{"formula": "CrHf2B6", "sg": "P-31m, trigonal", "case": "zirconium on the hafnium site, 1-in-6 replacement", "xc": "PBEsol+DMFT", "largest lasting moment of a d shell in the paramagnet [μB]": 1.465, "largest instantaneous moment of a d shell [μB]": 2.387}
{"formula": "HfO2", "sg": "P4_2/nmc, tetragonal", "case": "vanadium on the hafnium site, with 25% vanadium", "xc": "HSE06", "lattice constant a [Å]": 3.533, "lattice constant c [Å]": 5.216, "mean distance from the doped site to its 4 nearest neighbours [Å]": 1.808}
{"formula": "RhCr8", "sg": "I4/mmm, tetragonal", "case": "(101) face, 10.8 Å thick layer", "xc": "LDA", "remark": "doubtful: it includes the strain energy of another functional's geometry", "surface energy [J/m²]": 3.52}
{"formula": "Ti2Al2Hf2C5", "sg": "R-3m", "case": "Si substituting for C (5-fold site), 1 in 15", "xc": "PBEsol", "remark": "doubtful: the cells may differ in a second way, such as a distortion that only some of them made, so their differences needn't come from the stated change", "density of states within about 0.4 eV of the Fermi level [states/eV per atom]": 0.295}
{"formula": "Pd2OCl2", "sg": "I4_1/amd, tetragonal", "case": "neutral chlorine vacancy, 30-atom supercell", "xc": "r2SCAN+rVV10", "net spin moment of the cell [μB]": 1, "largest spin moment on one atom [μB]": 0.220}
{"formula": "MoTaSe3Te", "sg": "Pmm2, orthorhombic", "case": "iron on the molybdenum site (next to 4 Se and 2 Te), with 12.5% iron", "xc": "r2SCAN", "remark": "doubtful: the cells may be in different spin or electronic states, so their differences needn't come from the stated change", "density of states within about 0.4 eV of the Fermi level [states/eV per atom]": 0.403}
{"formula": "NiIrSi", "sg": "F-43m, cubic", "case": "gallium on the silicon site, 1-in-8 replacement", "xc": "HSE06", "density of states within about 0.4 eV of the Fermi level [states/eV per atom]": 0.348}
{"formula": "RuN2", "sg": "Pnnm", "case": "In substituting for Ru, 1 in 8", "xc": "LDA", "remark": "doubtful: it includes the strain energy of another functional's geometry", "substitution energy [eV]": 1.13}
{"formula": "Ni2Si3", "sg": "P6_3/mmc, hexagonal", "xc": "HSE06", "density of states within about 0.4 eV of the Fermi level [states/eV per atom]": 0.215}
{"formula": "Pd4As", "sg": "P-421c", "case": "(001) surface, 11.3 Å film", "xc": "r2SCAN", "mean distance to the nearest neighbour [Å]": 2.434, "distance between the film's outermost nuclei [Å]": 10.02, "shortest distance between two atoms [Å]": 2.386}
{"formula": "YMg6Ca", "sg": "P4/mmm, tetragonal", "case": "neutral yttrium-on-calcium antisite, supercell size: 32 atoms, reference: pure elements", "xc": "r2SCAN", "formation energy [eV]": -0.20}
{"formula": "LaSb2O4Br", "sg": "P4/mmm, tetragonal", "xc": "TM", "calculated band gap [eV]": 0.56}
{"formula": "In3YN4", "sg": "Pm-3m, cubic", "case": "neutral indium vacancy, supercell size: 32 atoms, reference: pure elements", "xc": "PBEsol", "formation energy [eV]": 3.79}
{"formula": "W2TiZr3Si4", "sg": "Amm2, orthorhombic", "xc": "r2SCAN+rVV10", "density of states within about 0.4 eV of the Fermi level [states/eV per atom]": 0.368}
{"formula": "Ti3Ta2Al2C3", "sg": "R-3m", "case": "neutral Ti vacancy (3-fold site), 40-atom cell", "xc": "r2SCAN", "mean outward shift of the defect site's first shell of neighbours [Å]": 0.061, "largest shift of a host atom [Å]": 0.061}
{"formula": "Zr2Rh2Ag", "sg": "P4/mbm", "case": "(100) surface, 7.5 Å film", "xc": "HSE06", "remark": "doubtful", "density of states within about 0.2 eV of the Fermi level [states/eV per atom]": 0.698}